First-principles data

[DFT (PBEsol)] NbNi2Si2 (I4/mmm): ΔE_f = -0.66 eV atom⁻¹
[r2SCAN meta-GGA] pyrite cobalt disulphide: ΔE_f = -0.49 eV atom⁻¹ [measured: formation enthalpy = -134 kJ/mol, or -0.463 eV/atom (cubic)]
[r2SCAN+D3(BJ)] Bi2In2Sb2Te9 (C2/m): ΔE_f = -0.26 eV atom⁻¹
[vdW-DF2] Fe4CoAl2 (R-3m): ΔE_f = -0.27 eV atom⁻¹
[r2SCAN meta-GGA] MgHgPbSiP4 (I-4): ΔE_f = -0.18 eV atom⁻¹
[MACE-MPA-0 (machine-learned potential)] AuAg (P-3m1): ΔE_f = -0.02 eV atom⁻¹ [measured: Ag0.5Au0.5 (alloy, Fm-3m): formation enthalpy = -0.0412 eV/atom (solid solution)]
[HSE06+D3(BJ)] Hf2TiTe6 (P-31m) (remark: doubtful: it includes the strain energy of another functional's geometry): ΔE_f = -0.89 eV atom⁻¹
[OFR2] Ti2Pt2In (P4/mbm) (remark: doubtful: it includes the strain energy of another functional's geometry): ΔE_f = -0.81 eV atom⁻¹
[HSE06 hybrid DFT] MgScNiCu (F-43m) (remark: doubtful: it includes the strain energy of another functional's geometry): ΔE_f = -0.26 eV atom⁻¹
[DFT (PBEsol)] Ti3Ni4Ge4 (Immm): ΔE_f = -0.64 eV atom⁻¹
[r2SCAN meta-GGA] Ni2SnSb (Pbcm): ΔE_f = -0.25 eV atom⁻¹
[AM05] Sr3SiO (Pnma) (remark: doubtful: it includes the strain energy of another functional's geometry): ΔE_f = -1.48 eV atom⁻¹